When a Ga1 Ge1 Sr1(101̄0) slab (space group No. 194) (outermost layer 0.5 Sr (out of 2 Sr), subsurface Ga (out of GaGe), Ge (out of GaGe), 1.5 Sr (out of 2 Sr) and GaGe) is calculated with r2SCAN, the direction-averaged surface stress (tensile positive) is 1.1 N/m.
When the (1 0 1) surface of NbO₂ (niobium dioxide) (space group No. 141) (outermost layer O, subsurface NbO) is calculated with r2SCAN, the direction-averaged surface stress (tensile positive) is -1.1 N/m.